First-principles data

cubic PbPdTi (F-43m) by PET-OMAD-S (machine-learned potential) => bulk modulus K 111 GPa
monoclinic AgYGe2S4 (P2/m) by LDA => bulk modulus K 81 GPa
monoclinic LaHTeSe (Pm) by PET-MAD-S 1.6+D3(BJ) (machine-learned potential) => bulk modulus K 40 GPa
trigonal InLiGeF6 (P312) by PET-MAD-S 1.6 (machine-learned potential) => bulk modulus K 31 GPa
triclinic AlAgCOCl4 (P-1) by rVV10 => bulk modulus K 12 GPa
rhombohedral CaBaSe2O6 (R-3) by SevenNet-0+D3(BJ) (machine-learned potential) => bulk modulus K 52 GPa
tetragonal ZnFe2NiN (P4/mmm) by PBEsol => bulk modulus K 197 GPa
rhombohedral KB2SbO6 (R-3) by PBEsol => bulk modulus K 61 GPa
monoclinic PtTeCl2 (P2_1/m) by rVV10 => bulk modulus K 26 GPa
tetragonal NbTaTi2Ge4As4 (I4mm) by PET-MAD-S 1.6 (machine-learned potential) => bulk modulus K 114 GPa
tetragonal HgCd4Te5 (I-4m2) by Stillinger-Weber (force field) => bulk modulus K 43 GPa
Pd4AlGa3 (Im-3m) by PBEsol => bulk modulus K 161 GPa
monoclinic GaCuLi2F6 (C2/m) by PBEsol+D3(BJ) (remark: doubtful: the cell is unstable against strain in DFT) => bulk modulus K 50 GPa
tetragonal RhPtHf4 (P4/mmm) by PBEsol => bulk modulus K 163 GPa
rhombohedral SrBa2Si6 (R-3) by PET-OMAD-S (machine-learned potential) => bulk modulus K 52 GPa
cubic BeLi2Si (F-43m) by PBEsol => bulk modulus K 67 GPa
monoclinic Cd2ZnMgTeSe3 (Cm) by PBEsol => bulk modulus K 49 GPa
LaSrMgIn (F-43m) by PBEsol => bulk modulus K 36 GPa
HfTi3Sn2C6 (P3m1) by PET-MAD-S 1.6+D3(BJ) (machine-learned potential) => bulk modulus K 158 GPa
ZrRhNiIn (F-43m) by PBEsol => bulk modulus K 170 GPa
monoclinic Y4Te3Se4 (C2/m) by MACE-MPA-0 (machine-learned potential) => bulk modulus K 42 GPa
tetragonal Li2KCsTe2 (P4mm) by PET-OMat-S (machine-learned potential) => bulk modulus K 14 GPa
tetragonal Al2W2Ti (P4/mbm) by PBEsol => bulk modulus K 192 GPa
rhombohedral KCsS (R-3m) by PET-OMAD-S (machine-learned potential) => bulk modulus K 17 GPa